Simulation summary

amorphous InGaZnO$_4$, In atom (bonded to 6 O; 3.23 Å from the defect) at interstitial H (charge -1; as a hydroxyl; nearest metals Ga at 2.6 Å, Zn at 2.6 Å, Zn at 2.8 Å, In at 2.9 Å and In at 3.1 Å) | HSE06 on r²SCAN geometries (remark: such values missed their lab check, which had only other elements; a learned potential made the glass; metals trap two of the electrons, and in HSE06 such forms are almost never as stable as charge +1) | quadrupole coupling C_Q of ¹¹⁵In -207 MHz